Calculated properties

GaN, defect pair of Fe substituting for Ga and the N self-interstitial, charge -1, spin 3/2, about Cs symmetry, nucleus: Fe with 5 N at 1.91 to 2.10 Å, part of the defect and with the most spin | HSE06 (remark: transition-metal guests' couplings missed their lab check; the orbital term is left out, and may be large) | principal component of the ⁵⁷Fe hyperfine tensor (smallest in absolute value): -3.06 MHz | ⁵⁷Fe hyperfine principal value of intermediate magnitude: -10.8 MHz | largest-magnitude principal value of the ⁵⁷Fe hyperfine tensor: -29.3 MHz | ⁵⁷Fe Fermi contact hyperfine term due to core spin polarization: -33.0 MHz